Pb3CdBi (space group P2_1/m, #11) / AM05 / calculated band gap 0.0 eV
ordered Cd0.5Zn0.5Se (space group P3m1, #156), ε_biax = -1.2% in the (0001) plane / DFT (PBEsol) / total energy per atom referenced to zero strain 2.504 meV/atom / average in-plane stress (σ_xx + σ_yy)/2 (tensile > 0) -1.201 GPa
Be2SnSiP4 (space group I-4, #82) / PET-OMAD-S (machine-learned potential) (remark: without LO-TO splitting) / top zone-centre optical mode 617 cm^-1
inverse spinel dimagnesium titanate (space group Imma, #74) / rigid-ion Morse (force field) / volume 11 A^3/atom